First-principles data

yttrium-doped tetragonal HfO2 (space group P42/nmc) with Y on 6.25% of its cation sites and compensating vacancies on 1.56% of its O sites, clamped to the polar phase's (001) plane at -1% biaxial strain, in its own lowest orientation, one quasi-random Hf30Y2O63 cell by r²SCAN+rVV10 -> crystal density 10.310 g/cc, effective infrared-active mode frequency 171 cm^-1
elementary step NH3* + * → NH2* + H* on Mo(110) by rev-vdW-DF2 -> breaking N-H bond distance at the TS 1.33 Å, ν‡ (magnitude of the imaginary frequency, fixed slab) 1286 cm^-1, Bader charge on the adsorbate in the transition state (net) -0.31 e, zero-point vibrational energy correction to the forward reaction barrier -0.18 eV
elemental silicon-I, interstitial Ir atom, charge 0, spin 1/2, about Cs symmetry, nucleus: Si with 4 Si at 2.33 to 2.53 Å and 1 Ir at 2.38 Å, 4.69 Å from the atom with the most spin by DD-PBE0 on HSE06 geometries (remark: the isotropic part lacks core polarization) -> isotropic ²⁹Si hyperfine parameter A_iso -10.3 MHz, ²⁹Si dipolar hyperfine coupling T (A∥ = a_iso + 2T) -14.6 MHz
InGaZnO4 in the amorphous phase, O atom (bonded to 1 In, 1 Ga and 1 Zn; 3.00 Å from the defect) at interstitial H (charge -1; as a hydroxyl; nearest metals Ga at 2.5 Å, Ga at 2.7 Å, In at 2.7 Å, Zn at 2.7 Å and Ga at 2.8 Å) by LAK on r²SCAN geometries (remark: such values missed their lab check; a learned potential made the glass; it may ionize in a larger cell; metals trap two of the electrons, and in HSE06 such forms are almost never as stable as charge +1; includes a lasting rearrangement of the glass) -> C_Q(¹⁷O) 4.10 MHz